Simulation summary

revPBE gives a 2D sheet of MoSeTe (uniaxially strained in-plane by -0.75%, normal to a shortest lattice vector) a computed band gap of 1.2 eV.
PBEsol0 gives trigonal Al3AsP2 (P3m1, #156) a computed band gap of 2.7 eV.
HSE06@PBE gives cubic bismuth oxide (Fd-3m, #227) (+0.5% biaxial strain parallel to (111)) a computed band gap of 3.9 eV. As measured, unstrained Bi2O3 (α, monoclinic, P21/c) has a band gap of 2.85 eV.
HSE06 gives rhombohedral InGaBi2 (R3m, #160) a computed band gap of 0.0 eV.
PBEsol predicts that Ge2SiN4 (Cc) (-3% biaxial strain in the (010) plane) has a computed band gap of 2.7 eV.
PBE gives monoclinic Hf2TiN3 (C2/m, #12) a computed band gap of 0.0 eV.
PBE0 predicts that rhombohedral NaLiSbNbO6 (R3, #146) has a computed band gap of 4.8 eV.
PBE predicts that rhombohedral CdPbPSb (R3m, #160) has a computed band gap of 0.0 eV.